{"formula": "tetragonal MnMoV2", "sg": "P4/mmm", "case": "copper on the manganese site, site fraction 1/8", "xc": "HSE06", "DOS near EF (about ±0.4 eV) [states/eV per atom]": 0.483}
{"formula": "tetragonal NiZn3Zr4", "sg": "P4/mmm", "case": "cadmium on the zinc site (site 2 of 2), site fraction 1/12", "xc": "r²SCAN+SOC", "DOS near EF (about ±0.4 eV) [states/eV per atom]": 0.761}